DFT results

Crystal, Symmetry, System, Functional, Result
K1 O1, "Cmce, no. 64", -0.75% strain applied along the [100] axis, r²SCAN, strain energy 0.221 meV atom⁻¹; uniaxial normal stress (compression negative) -0.402 GPa
ordered In0.5Al0.5As, "P3m1, no. 156", -3% equibiaxial strain in (11-20), r²SCAN, strain energy 18.98 meV atom⁻¹; half-trace of the in-plane stress tensor (compression negative) -3.950 GPa
FeIrPt6, I4/mmm, +1% biaxial strain in the (001) plane, PET-OMat-S (machine-learned potential), strain energy 2.288 meV atom⁻¹; half-trace of the in-plane stress tensor (compression negative) 2.397 GPa
Po2 S1 Se1 Zn4, "I-42m, no. 121", +2% strain applied along the [110] axis, GGA-PBEsol, strain energy 1.915 meV atom⁻¹; uniaxial normal stress (compression negative) 1.267 GPa